DFT (r2SCAN) run on YNiIn in P-62m finished: mean atomic volume = 20 A^3/atom
DFT (PBEsol) run on (1 1 0) ordered Ta0.6Nb0.4W surface in P2/m, 9.5 Å film (remark: doubtful) finished: average DOS within approximately ±0.2 eV of the Fermi level = 0.839 states/eV per atom
hybrid DFT (HSE06) run on (1 0 0) SrZn2Sn2 surface in P2_1/m, 14.0 Å film (remark: doubtful) finished: average DOS within approximately ±0.2 eV of the Fermi level = 0.213 states/eV per atom
r2SCAN+rVV10 run on TaNi6Zn in P4/mmm, Sn substituting for Ta, 1 in 4 finished: average DOS within approximately ±0.4 eV of the Fermi level = 0.613 states/eV per atom, DOS spin polarization near E_F = -37.54 %, total magnetic moment per cell = 3.346 μ_B, maximum site-projected spin moment = 0.406 μ_B